Computed values

rev-vdW-DF2 gives the band of the bend of OH bonded to Si (mixed with the antisymmetric Si-O stretch of O bonded to two Si; the lower in wavenumber of 2 such; one mode per cell) at the reacting site before the step O-H* + O-SiMe2(NMe2)* → (O)2SiMe2* + HNMe2 (earlier: SiMe2(NMe2)2 binds at O-H and loses NMe2 as HNMe2) on amorphous SiO2 with a surface OH density of 4.1 nm⁻² (cell area 1.5 nm²) (remark: such values missed their lab check in r2SCAN+rVV10; one small patch, and a learned potential made the glass) a harmonic normal-mode frequency of 1104 cm^-1.

RPBE on r2SCAN+rVV10 geometries gives a shorted capacitor of tetragonal (P4mm) PbZr0.5Ti0.5O3 (001) between Pd(001) electrodes (16 cation planes thick, ending in (Zr,Ti)O2 below and PbO above, ordered alloy, fcc Pd strained to fit the film, single domain) (remark: not checked against measurements; an interface reacted) a ΔE (P_up state minus P_down state) of -1.70 J/m².

RPBE at r2SCAN's lattice predicts that C on As's site next to a vacancy of B in cubic BAs in F-43m (charge 0, C3v symmetry, local vibrational mode: the highest of 5, 2-fold degenerate) (remark: another spin is lower in r2SCAN) has a harmonic vibrational frequency (64-site supercell, single k-point) of 914 cm^-1.

RPBE on r2SCAN geometries predicts that one impact of a neutral 25 eV H atom on free-standing SLG (normal incidence, impact line 1.10 Å from one top C atom and 1.11 Å from another top C atom, slab at 0 K, at peak force on the projectile) (remark: not checked against measurements; one trajectory, not a mean) has a relative potential energy (reference: substrate at rest, projectile far from the surface) of 3.08 eV.

r2SCAN+rVV10 predicts that the band of the antisymmetric Al-C stretch of CH3 bonded to Al (the lower in wavenumber of 2 such; 2 modes per cell) at the reacting site after the step O-SiMe3* + Al2Me6 → O-Al2Me5* + SiMe4 (earlier: SiMe3(NMe2) binds at O-H and loses NMe2 as HNMe2) on surface-hydroxylated α-Al2O3(0001) with bridge-bonded OH at an areal density of 15.3 nm⁻² (cell area 1.4 nm²) (remark: the product may have lower forms; less sure, as it couples to atoms that were held) has a contrib. of named motion to band of 31 %.

RPBE + transition-state theory with a kT/h prefactor gives a regular Ge-O bond near the Al2O3/Ge(001) interface (0.1 Å into the amorphous Al2O3 from interface 1, the upper (001) face of Ge against Al2O3, total charge 0, reaction: Ge-O + H2 → Ge-H + H-O) (remark: one path at one site in one model; not checked against measurements) a log10 k_f (k_f in s⁻¹, ZPE-corrected) at 125 °C of -0.1, a log10 k_f (k_f in s⁻¹, ZPE-corrected) at 400 °C of 5.5, a log10(k_reverse [s⁻¹]) at 125 °C, incl. ZPE of 8.4 and a log10(k_reverse [s⁻¹]) at 400 °C, incl. ZPE of 10.5.

r2SCAN+rVV10 with PBEsol's Born charges and ε∞ predicts that Ruddlesden-Popper-type Sr5Ti4O13 with lead substituting for 4 of the strontium atoms in 2 formula units (lowest-energy configuration located, stress-free, space-group symmetry P-1, ideal Ruddlesden-Popper axes with a ≤ b, clamped single domain at 0 K) (remark: this method missed its lab check) has an ε_r along a between E = −1 and +1 MV/cm of 132, a polarization change ΔP along a under an applied field of 1 MV/cm of 11.60 μC cm⁻² and an energy storage density at 1 MV/cm along the a axis of 4.84 J/cm³.

rev-vdW-DF2 predicts that an ordered monolayer of the thiol C18H38S (R-SH → RS* + ½ H2, R = octadecyl) on clean aluminum (111) surface (3.63 molecules per square nanometre, with 1 in the computational cell) (remark: this kind of calculation missed its lab check; such changes were mostly too negative; a thicker slab binds a little more weakly) has a coating-induced work function change of -0.87 eV.